DFT results

| Formula | Space group | System | Functional | Remark | Result |
|---|---|---|---|---|---|
| hexagonal boron nitride | - | Si replacing B paired with a vacancy on the N sublattice (SiB–VN), at the measured lattice, charge +2, atom: B with 2 N at 1.39 to 1.40 Å, 1.5 Å from the defect | HSE06 ΔSCF on r2SCAN geometries | such values missed their lab check, which had only other elements | core-level B 1s binding-energy shift (relative to the perfect crystal) 2.69 eV |
| cubic BAs | F-43m | As on B's site next to interstitial H, charge -1, atom: B with 4 As at 2.05 to 2.07 Å, 5.4 Å from the defect | PBEsol ΔSCF on r2SCAN geometries | such values missed their lab check, which had only other elements; one k-point can split like atoms by about 0.3 eV | core-level B 1s binding-energy shift (relative to the perfect crystal) -0.39 eV |
| HfSiO4 | I41/amd | B on Si's site next to a vacancy of O, charge +1, atom: B with 3 O at 1.38 to 1.39 Å, part of the defect | HSE06 ΔSCF on r2SCAN geometries | such values missed their lab check, which had only other elements | core-level B 1s binding-energy shift (relative to B on Si's site at charge -1) 0.66 eV |
| bare anatase TiO2(101) | - | B atom (bonded to 3 F, and to O of the surface) of intact adsorbed BF3, coverage 0.86 per nm² | HSE06 ΔSCF on r2SCAN+rVV10 geometries | not checked against measurements | core-level B 1s binding-energy shift (relative to B bonded to 3 F in gaseous BF3) -3.85 eV |
| bare β-Ga2O3(010) | - | B atom (in B2H5; bonded to 4 H and B) of reacted B2H6 (split into B2H5 (on O) and H (on Ga)), coverage 0.73 per nm² | r2SCAN ΔSCF on r2SCAN+rVV10 geometries | not checked against measurements; the surface is metastable, as it has a lower form; other products may be lower | core-level B 1s binding-energy shift (relative to B bonded to 4 H and B in gaseous B2H6) -1.36 eV; initial-state part of the B 1s shift (relative to B bonded to 4 H and B in gaseous B2H6) 0.10 eV; final-state (screening) part of the B 1s shift (relative to B bonded to 4 H and B in gaseous B2H6) -1.46 eV |
| hydroxylated wurtzite ZnO(10-10), with 3.0 terminal OH, 3.0 bridging OH and 3.0 H2O per nm² | - | B atom (in BCl2; bonded to 2 Cl, and to 2 O of the surface) of the adsorbed product of the step O-H* + BCl3 → O-BCl2* + HCl, coverage 0.75 per nm² | r2SCAN ΔSCF on r2SCAN+rVV10 geometries | not checked against measurements; the product may have lower forms | core-level B 1s binding-energy shift (relative to B bonded to 3 Cl in gaseous BCl3) -2.34 eV; initial-state part of the B 1s shift (relative to B bonded to 3 Cl in gaseous BCl3) -1.09 eV; final-state (screening) part of the B 1s shift (relative to B bonded to 3 Cl in gaseous BCl3) -1.25 eV |